HfScLaBaO6 (space group R3) by SevenNet-0 (machine-learned potential) -> bulk modulus 115 GPa
ZnSbInS4 (space group Imma) by PET-MAD-S 1.6+D3(BJ) (machine-learned potential) -> bulk modulus 71 GPa
GaZnScMg (space group Pmmm) by PET-OMat-S (machine-learned potential) -> bulk modulus 65 GPa
CuPtMo5Nb (space group Pmm2) by PBEsol -> bulk modulus 258 GPa
stannite copper cadmium germanium sulfide by PET-MAD-S 1.6 (machine-learned potential) -> bulk modulus 71 GPa
KNaTe (space group F-43m) by PBEsol -> bulk modulus 17 GPa
ordered In0.75Ga0.25Sb (space group P-4m2) by HSE06 -> bulk modulus 46 GPa
GaAl2Cu3S6 (space group C2/m) by PBEsol -> bulk modulus 81 GPa
CaThF6 (space group Fm-3m) by PBEsol -> bulk modulus 54 GPa
Ga2InIr3Fe3Ti3 (space group Imm2) by PBEsol -> bulk modulus 227 GPa
ordered SnS0.2Se0.4Te0.4 (space group R3m) by PBEsol -> bulk modulus 53 GPa
Al2NbTi (space group P4/mmm) by PET-OMat-S (machine-learned potential) -> bulk modulus 130 GPa
zirconia (space group P4_2/nmc), external pressure of 5 GPa by PBEsol -> bulk modulus 217 GPa [experiment: ZrO2 (phase not stated) at ambient pressure: bulk modulus = 212 GPa]
Li2Ta3Nb3O16 (space group C2) by PBEsol -> bulk modulus 108 GPa
TiTaWPt (space group F-43m) by PBEsol -> bulk modulus 239 GPa
Cs2AgRhCl6 (space group Fm-3m) by PBEsol -> bulk modulus 38 GPa
Nb3MoW (space group Cmcm) by PET-OMAD-S (machine-learned potential) -> bulk modulus 193 GPa
Au6CdAg (space group Cmmm) by PBEsol -> bulk modulus 154 GPa
InGaBi2S2 (space group Cm) by LDA -> bulk modulus 23 GPa
Cd2HgSTe2 (space group C2) by PBEsol -> bulk modulus 42 GPa
MgLa2Zn (space group P4/mmm) by HSE06 -> bulk modulus 39 GPa
CuIr2Ti (space group P4/mmm) by PBEsol -> bulk modulus 266 GPa
HgZn3S2Te2 (space group P3m1) by SevenNet-l3i5 (machine-learned potential) -> bulk modulus 46 GPa
NiZrP (space group P-6m2) by PBEsol -> bulk modulus 189 GPa
AuCuLa2 (space group Amm2) by PBEsol -> bulk modulus 62 GPa
InTlCl2F4 (space group C2/m) by PBEsol -> bulk modulus 22 GPa
KNa2TlBr2Cl2 (space group P2/m) by PBEsol -> bulk modulus 21 GPa
La2MgO2 (space group I4/mmm) by PBEsol -> bulk modulus 43 GPa
PdCuY2 (space group Fm-3m) by PBEsol -> bulk modulus 89 GPa
Ta2Mg2O7 (space group C2/m) by PBEsol -> bulk modulus 107 GPa
ordered Hf0.25Zr0.75Zn (space group Im-3m) by HSE06 -> bulk modulus 113 GPa
Hf2Sn2SeS (space group P4mm) by PBEsol -> bulk modulus 112 GPa